| compound | system | method | remark | log10 of an upper bound on the rate constant in s⁻¹ (300 °C, in 100 Pa of N2) |
|---|---|---|---|---|
| gas-phase reaction dmbd → CH3C(CH2)CCH2 + CH3 | dmbd: 2,3-dimethylbutadiene | a collision-limit estimate on PBE0-D3(BJ) with Lindemann falloff | not checked against measurements | -13.5 |
| gas-phase reaction TaCp(CO)4 → TaCp(CO)3 + CO | - | a collision-limit estimate on PBE0-D3(BJ) with Lindemann falloff | not checked against measurements; a ground state's spin is unsure; the products need a change of spin | -1.2 |
| gas-phase reaction MeCpH → cyclo[C(CH2)CH2CHCHCH] + H | MeCpH: 1-methylcyclopentadiene | a collision-limit estimate on r²SCAN-D4//PBE0-D3(BJ) with Lindemann falloff | not checked against measurements | -12.0 |
| gas-phase reaction BH2N(C(CH3)(NCH(CH3)2))(CH(CH3)2) → BH2N(C(CH3)(NCHCH3))(CH(CH3)2) + CH3 | - | a collision-limit estimate on r²SCAN-D4//PBE0-D3(BJ) with Lindemann falloff | not checked against measurements | -6.6 |